HSE06 (relaxed in HSE06) + transition-state theory with r2SCAN prefactors run on a-InGaZnO (In:Ga:Zn = 3:1:1) with one O atom replaced by F, averaged over sites (remark: a learned potential made the glass; not checked against measurements; a lower hop is often missed; one hop doesn't show how mobile it is) finished: log10 of the lowest-barrier hop rate per second, charge +1, F moving to another site, at 100 °C = -6.5, log10 of the lowest-barrier hop rate per second, charge +1, F moving to another site, at 250 °C = -1.0, log10 of the lowest-barrier hop rate per second, charge +1, F moving to another site, at 400 °C = 2.1
DD-PBE0 + transition-state theory with r2SCAN prefactors run on oxygen vacancy in amorphous mixed Ga–Zn oxide, metal ratio Ga:Zn = 2:1, averaged over sites (remark: a learned potential made the glass; not checked against measurements; in r2SCAN it would probably ionise first at most sites; a larger cell would probably lower r2SCAN's barrier at some sites) finished: log10 of the vacancy hop rate (s⁻¹), lowest-barrier hop, charge state 0, 100 °C = -13.0, log10 of the vacancy hop rate (s⁻¹), lowest-barrier hop, charge state 0, 400 °C = -1.1
HISS + transition-state theory with r2SCAN prefactors run on O interstitial in amorphous In-Zn-O (In:Zn = 1:2), averaged over sites (remark: a learned potential made the glass; not checked against measurements; it may sooner change its charge at some sites; a lower hop is often missed) finished: log10 of the lowest-barrier jump rate of the surplus oxide ion, s⁻¹, charge state -2, T = 100 °C = 1.5, log10 of the lowest-barrier jump rate of the surplus oxide ion, s⁻¹, charge state -2, T = 250 °C = 4.9, log10 of the lowest-barrier jump rate of the surplus oxide ion, s⁻¹, charge state -2, T = 400 °C = 6.8
r2SCAN + transition-state theory run on an interstitial O2 molecule in amorphous In-Ga-Zn oxide (In:Ga:Zn = 1:2:1), mean over sites beside voids (remark: a learned potential made the glass; not checked against measurements; it may sooner change its charge at most sites; a lower hop is often missed; one hop doesn't show how mobile it is) finished: decimal logarithm of the lowest-barrier O2 hopping rate per second at 100 °C, charge 0 = -12.2, decimal logarithm of the lowest-barrier O2 hopping rate per second at 250 °C, charge 0 = -5.1, decimal logarithm of the lowest-barrier O2 hopping rate per second at 400 °C, charge 0 = -1.2
r2SCAN + transition-state theory run on oxygen vacancy in amorphous SnO2, averaged over sites (remark: a learned potential made the glass; not checked against measurements; leaves out hops that are too fast for the theory, which lowers the mean) finished: log10 of the vacancy hop rate (s⁻¹), lowest-barrier hop, charge state +2, 100 °C = 2.4, log10 of the vacancy hop rate (s⁻¹), lowest-barrier hop, charge state +2, 250 °C = 5.5, log10 of the vacancy hop rate (s⁻¹), lowest-barrier hop, charge state +2, 400 °C = 7.1
r2SCAN + transition-state theory run on Cl_O defect in a-In-Ga-O (In/Ga = 1/1), averaged over sites (remark: a learned potential made the glass; not checked against measurements; a lower hop is often missed; one hop doesn't show how mobile it is) finished: log10 of the lowest-barrier hop rate per second, charge +1, Cl moving to another site, at 100 °C = -13.0, log10 of the lowest-barrier hop rate per second, charge +1, Cl moving to another site, at 250 °C = -5.7, log10 of the lowest-barrier hop rate per second, charge +1, Cl moving to another site, at 400 °C = -1.6
HSE06 (relaxed in HSE06) + transition-state theory with r2SCAN prefactors run on Cl_i in a-In-Ga-Zn-O (In:Ga:Zn = 5:1:6), averaged over sites (remark: a learned potential made the glass; not checked against measurements; a lower hop is often missed; one hop doesn't show how mobile it is) finished: log10 of the lowest-barrier hop rate per second, charge -1, Cl moving to another site, at 100 °C = -8.3, log10 of the lowest-barrier hop rate per second, charge -1, Cl moving to another site, at 250 °C = -2.1, log10 of the lowest-barrier hop rate per second, charge -1, Cl moving to another site, at 400 °C = 1.3
HSE06 + transition-state theory with r2SCAN prefactors run on single H substituting for one O in amorphous In–W oxide of composition In:W = 14:1, averaged over sites (remark: a learned potential made the glass; not checked against measurements; only 6 of 12 sites gave a value; in r2SCAN it would probably ionise first at most sites) finished: log10 rate constant (s⁻¹) at 100 °C for transfer of H from metal to oxygen forming OH, lowest-barrier path, charge state +1 = -3.9, log10 rate constant (s⁻¹) at 250 °C for transfer of H from metal to oxygen forming OH, lowest-barrier path, charge state +1 = 0.9, log10 rate constant (s⁻¹) at 400 °C for transfer of H from metal to oxygen forming OH, lowest-barrier path, charge state +1 = 3.7
HSE06 + transition-state theory with r2SCAN prefactors run on interstitial oxygen in amorphous InGaZnO4 quenched at 3 K/ps, averaged over sites (remark: a learned potential made the glass; not checked against measurements; it may sooner change its charge at some sites; a lower hop is often missed) finished: log10 of the lowest-barrier jump rate of the surplus oxide ion, s⁻¹, charge state -2, T = 100 °C = 2.6, log10 of the lowest-barrier jump rate of the surplus oxide ion, s⁻¹, charge state -2, T = 250 °C = 5.5, log10 of the lowest-barrier jump rate of the surplus oxide ion, s⁻¹, charge state -2, T = 400 °C = 7.1
HISS + transition-state theory with r2SCAN prefactors run on H interstitial in amorphous In-Sc-O (In:Sc = 5:1), averaged over sites (remark: a learned potential made the glass; not checked against measurements) finished: log10(k/s⁻¹) for the lowest-barrier proton transfer between O atoms at 100 °C, q = +1 = 4.4, log10(k/s⁻¹) for the lowest-barrier proton transfer between O atoms at 250 °C, q = +1 = 6.8, log10(k/s⁻¹) for the lowest-barrier proton transfer between O atoms at 400 °C, q = +1 = 8.2
HISS + transition-state theory with r2SCAN prefactors run on Cl interstitial in amorphous In-Zn-O (In:Zn = 1:5), averaged over sites (remark: a learned potential made the glass; not checked against measurements; a lower hop is often missed; one hop doesn't show how mobile it is) finished: log10 of the lowest-barrier hop rate per second, charge -1, Cl moving to another site, at 100 °C = -6.5, log10 of the lowest-barrier hop rate per second, charge -1, Cl moving to another site, at 250 °C = -0.7, log10 of the lowest-barrier hop rate per second, charge -1, Cl moving to another site, at 400 °C = 2.5
HSE06 + transition-state theory with r2SCAN prefactors run on doubly H-occupied O vacancy in amorphous indium gallium zinc oxide (In:Ga:Zn = 4:2:3), averaged over sites (remark: a learned potential made the glass; not checked against measurements; in r2SCAN it would probably ionise first at some sites; leaves out hops that are too fast for the theory, which lowers the mean) finished: log10(k/s⁻¹) of the lowest-barrier metal-to-metal H hop at 400 °C, q = 0 = 7.8
r2SCAN + transition-state theory run on an O vacancy holding one H in amorphous In-Ga-Sn oxide (In:Ga:Sn = 4:1:1), mean over sites (remark: a learned potential made the glass; not checked against measurements; in r2SCAN it would probably ionise first at some sites) finished: log10 rate constant (s⁻¹) at 100 °C for transfer of H from metal to oxygen forming OH, lowest-barrier path, charge state +1 = 0.5, log10 rate constant (s⁻¹) at 250 °C for transfer of H from metal to oxygen forming OH, lowest-barrier path, charge state +1 = 4.1, log10 rate constant (s⁻¹) at 400 °C for transfer of H from metal to oxygen forming OH, lowest-barrier path, charge state +1 = 6.1
HISS + transition-state theory with r2SCAN prefactors run on substitutional hydrogen on an oxygen site, H_O, in amorphous indium gallium zinc oxide (In:Ga:Zn = 3:2:1), averaged over sites (remark: a learned potential made the glass; not checked against measurements; in r2SCAN it would probably ionise first at some sites) finished: log10(k/s⁻¹) of the lowest-barrier metal-to-metal H hop at 100 °C, q = +1 = -8.3, log10(k/s⁻¹) of the lowest-barrier metal-to-metal H hop at 250 °C, q = +1 = -2.1
HSE06 (relaxed in HSE06) + transition-state theory with r2SCAN prefactors run on interstitial N2 molecule in a-GaZnO with Ga:Zn = 5:1, mean across sites adjacent to voids (remark: a learned potential made the glass; not checked against measurements; a lower hop is often missed; one hop doesn't show how mobile it is) finished: decimal logarithm of the lowest-barrier N2 hopping rate per second at 100 °C, charge 0 = -12.4, decimal logarithm of the lowest-barrier N2 hopping rate per second at 250 °C, charge 0 = -5.3, decimal logarithm of the lowest-barrier N2 hopping rate per second at 400 °C, charge 0 = -1.4
r2SCAN + transition-state theory run on substitutional hydrogen on an oxygen site, H_O, in amorphous indium tin zinc oxide (In:Sn:Zn = 3:1:2), averaged over sites (remark: a learned potential made the glass; not checked against measurements; in r2SCAN it would probably ionise first at some sites) finished: log10 rate constant (s⁻¹) at 100 °C for transfer of H from metal to oxygen forming OH, lowest-barrier path, charge state +1 = -0.8